Calculations on the (100) surface of Cu7Ge (P21/m) with r²SCAN yield a work function of 4.50 eV.